Simulation summary

BaAl2Sn2O8 [P-3]; rigid-ion Morse (force field); incompressibility: 63 GPa
In5GaAs2Sb4 [Cm]; PET-OMat-S (machine-learned potential); incompressibility: 41 GPa
strontium manganese tungsten oxide SrMnWO$_{6}$ [P312]; DFT-PBEsol; incompressibility: 107 GPa
W2Ru5 [R-3m]; PET-OMAD-S (machine-learned potential); incompressibility: 312 GPa
Mn-Ag-Ga compound MnAg$_{2}$Ga [P4/mmm]; PET-OMat-S (machine-learned potential); incompressibility: 84 GPa
manganese nickel silicide Mn$_{2}$NiSi [I4/mmm]; DFT-PBEsol; incompressibility: 230 GPa
ordered Mg$_{0.5}$Zn$_{1.5}$La [P4/mmm]; SevenNet-0 (machine-learned potential); incompressibility: 40 GPa
V-Ni compound V$_{7}$Ni [Im$\bar{3}$m]; DFT-PBEsol; incompressibility: 205 GPa
zinc copper gallium selenide Zn$_{2}$CuGaSe$_{4}$ [Amm2]; MACE-MPA-0 (machine-learned potential); incompressibility: 52 GPa
Pd8Cu3 [C2/m]; EAM (force field); incompressibility: 177 GPa
Au-Sn compound Au$_{6}$Sn$_{5}$ [C2/c]; PET-OMat-S (machine-learned potential); incompressibility: 71 GPa
ruthenium nickel silicide RuNiSi [P4/nmm], in the PtNiSi lattice; DFT-PBEsol; incompressibility: 199 GPa